PBEsol gives Li$_2$CdGeBr$_6$ [No. 146] an electron band mass of 1.03 mₑ.

PET-OMAD-S (machine-learned potential) predicts that In$_3$P$_2$As [No. 44] has a ΔH$_f$ of -0.20 eV atom⁻¹.